Computed values

According to r2SCAN, the (201) facet of ScTi3N4 (#65) (remark: on (201), O next to Sc, H to N) has an energy of H2O's fragments side by side in r2SCAN of -0.86 eV. At the r2SCAN level, the (0001) facet of Zr13Hg6N8 (#166) (remark: on (0001), next to Hg) shows an energy of H2O's fragments side by side in r2SCAN of 0.52 eV. At the r2SCAN level, the (112) facet of CoIr6Al (#123) (remark: on (112), O next to Al and Ir, H to Ir) shows an energy of H2O's fragments side by side in r2SCAN of -0.56 eV. At the r2SCAN level, the (01-12) surface of CuNiO2 (R-3m) (remark: on (01−12), O next to Ni, H to O) shows an energy of H2O's fragments side by side in r2SCAN of -0.32 eV. According to r2SCAN, the (010) surface of LuPtB3 (Cmcm) (remark: on (010), O next to B, H to Pt) has an energy of H2O's fragments side by side in r2SCAN of -0.99 eV. According to r2SCAN, the (112) surface of Pt4Cu2ZnAl (P4/mmm) (remark: on (112), O next to Al and Cu, H to Cu and Pt) has an energy of H2O's fragments side by side in r2SCAN of -1.18 eV. According to r2SCAN, the (11-21) facet of hexagonal CoNiP (#189) (remark: on the CoP side of (11−21), next to Co and Ni) has an energy of H2O's fragments side by side in r2SCAN of -1.33 eV. At the r2SCAN level, the (10-11) facet of Ni5Pt3 (#166) (remark: on the Ni3Pt side of (10−11), next to Ni and Pt) shows an energy of H2O's fragments side by side in r2SCAN of -0.66 eV.